A defect pair of N incorporated on the O sublattice and an O-site vacancy in θ-Al2O3 (space group C2/m, #12) (charge 0, spin 1/2, on the O site with 3 Al at a mean 1.83 Å and the O site with 4 Al at a mean 1.93 Å, about Cs symmetry, nucleus: Al with 3 O at 1.75 to 1.78 Å, with the most spin) was studied in HSE (remark: this charge is never the stable one; the isotropic part lacks core polarization), where its ²⁷Al isotropic hyperfine coupling constant equals 593 MHz and its ²⁷Al dipolar hyperfine coupling b (A_∥ = a_iso + 2b) equals 32.9 MHz.

Intact adsorbed NH3 on amorphous HfO2 with 6.7 F per nm² (coverage 0.84 per nm²) was studied in r²SCAN on r²SCAN+rVV10 geometries (remark: one small patch, and a learned potential made the glass; the surface is metastable, as it has a lower form; a bond of the surface opens), where its change in the vacuum energy level from the adsorbate-free to the adsorbate-covered surface equals -0.64 eV.

An O atom (bonded to 3 Ga; 3.97 Å from the defect) at interstitial H (charge -1; as H on metal; nearest metals Ga at 1.6 Å, Ga at 2.0 Å, Ga at 2.7 Å, Ga at 2.9 Å and Ga at 2.9 Å) in Ga2O3 in the amorphous phase was studied in HSE06 on r²SCAN geometries (remark: such values missed their lab check; a learned potential made the glass; usually not the lowest form at this charge), where its NQCC C_Q for ¹⁷O equals 5.73 MHz.

Within r²SCAN+rVV10//rev-vdW-DF2, chlorine loss from adsorbed SiHCl (SiHCl* → SiH* + Cl*) on the Si/Ti-terminated C54-TiSi2(131) slab with bulk axes a < b < c (remark: the same calculation in rev-vdW-DF2 missed its lab check; the saddle has no imaginary mode on a rigid slab) is found to have a forward barrier E_a,fwd, referenced to the adsorbed reactant of 0.00 eV.

Within HSE, a defect pair of P incorporated on the C sublattice and vanadium incorporated on the Si sublattice in 4H-SiC (minimum-energy configuration at every charge state) (remark: not checked against measurements) is found to have a donor level (+/0) above E_v of 1.54 eV, a pressure dependence of the (+1/0) level above E_V, d(E_T − E_V)/dP of 12 meV/GPa and a d(E_C − E_T)/dp, +1/0 level of -9 meV/GPa.

the reaction Mo(C6H6)2(g) + 2 SiH4(g) → MoSi2(s) + C6H6(g) + 3 C2H2(g) + 4 H2(g) was studied in ωB97M(2) with measured sublimation enthalpies and rev-vdW-DF2's formation energy of the solid (remark: the same calculation in ωB97M-V missed its lab check), where its enthalpy of reaction at 298 K equals 3.36 eV.

W incorporated on the Hf sublattice in HfZrO4 (space group Pc, #7) (polar orthorhombic phase, Hf and Zr in alternate (001) planes, charge 0, spin 1, about C1 symmetry, nucleus: Hf with 7 O at 2.03 to 2.26 Å, 3.5 Å from the atom with the most spin) was studied in DD-PBE0 on HSE06 geometries (remark: hardly checked against measurements for such a metal; the isotropic part lacks core polarization), where its A_iso(¹⁷⁷Hf) equals 7.01 MHz and its ¹⁷⁷Hf anisotropic hyperfine parameter b (A∥ = a + 2b) equals 0.32 MHz.

Within LAK on r²SCAN geometries, an In atom (bonded to 4 O and 1 H; to 6 O without the defect; 1.95 Å from the defect) at an O vacancy holding two H (charge 0; as two H on metals; the missing O was bonded to 2 In and 1 Ga; nearest metals Ga at 1.9 Å, In at 2.0 Å, In at 2.1 Å, In at 3.4 Å and In at 3.8 Å) in amorphous In-Ga oxide (In:Ga = 2:1) (remark: such values missed their lab check, which had only other elements; a learned potential made the glass; the structure isn't a minimum in HSE06; includes a lasting rearrangement of the glass) is found to have a ¹¹⁵In quadrupolar coupling constant C_Q of -272 MHz.

Within ωB97M-V/SMD//B3LYP-D4, the oxidation of the Si–H bond in the silicon cluster model SiH(SiH3)2–H by aqueous H2O2 (no additional explicit waters, 1 M etchant, concerted oxidation) (remark: this method missed its lab check) is found to have a free energy of the pre-reaction complex with respect to the isolated reactants at 25 °C of 24.6 kJ mol⁻¹, a ΔG(separated reactants → TS, 25 °C) for concerted formation of Si–O and H–O and cleavage of Si–H and O–O of 168.5 kJ mol⁻¹ and a Gibbs free energy change from the separated reactants to the product complex at 25 °C of -393.5 kJ mol⁻¹.

Within r²SCAN, an O atom (bonded to 4 In; 3.45 Å from the defect) at an O vacancy with one H 4.1 Å away (charge -1; as H on metal; the missing O was bonded to 2 In and 2 Zn; the metals nearest to the vacant site are Zn at 1.6 Å, In at 1.8 Å, In at 2.5 Å, In at 3.1 Å and Zn at 3.3 Å) in amorphous InZnO_x (In/Zn = 1/1) (remark: such values missed their lab check; a learned potential made the glass; metals trap two of the electrons, and in HSE06 such forms are almost never as stable as charge +1) is found to have a NQCC C_Q for ¹⁷O of -3.00 MHz and an EFG asymmetry parameter η of 0.69.

An ordered monolayer of the thiol C6H6S (R-SH → RS* + ½ H2, R = phenyl) on bare Rh(111) surface was studied in rev-vdW-DF2 (remark: not checked against measurements; a small difference, which magnifies errors; at one density or more, a ring has leant over, and binds through its carbons), where its ΔE_rxn per additional molecule for a coverage change from 3.22 to 4.02 nm⁻² (exothermic if negative) equals -1.5 eV and its ΔE_rxn per additional molecule for a coverage change from 4.02 to 4.60 nm⁻² (exothermic if negative) equals -1.2 eV.

An O atom (of a hydroxyl; neighbours In at 2.18 Å (which has 5 O), In at 2.30 Å (5 O), In at 2.35 Å (6 O); H at 0.977 Å; 0.98 Å from the defect) at interstitial H (charge +1; as a hydroxyl; nearest metals In at 2.6 Å, In at 2.6 Å, In at 2.7 Å, Ga at 2.8 Å and Ga at 2.8 Å) in amorphous InGaZnO4 of low density (5.53 g/cm³) was studied in r²SCAN with half a core hole (remark: such values missed their lab check; a learned potential made the glass; includes a lasting rearrangement of the glass), where its O K-edge onset energy relative to that of the same atom in the defect-free cell equals 2.02 eV and its defect-induced shift of the same atom's O K-edge absorption centroid equals 1.39 eV.